[r2SCAN+U] Nd2MnPdO6 [P2_1/c]: average volume per atom = 12.3 Å³ per atom